Formula, Space group, Theory, Remark, Mixing energy relative to Hg₄S₃Se and Hg₄S₃Te in the Pmn21 structure [meV atom⁻¹]
monoclinic Hg8 S6 Se1 Te1, Pm, AM05, doubtful: it includes the strain energy of another functional's geometry, 1.503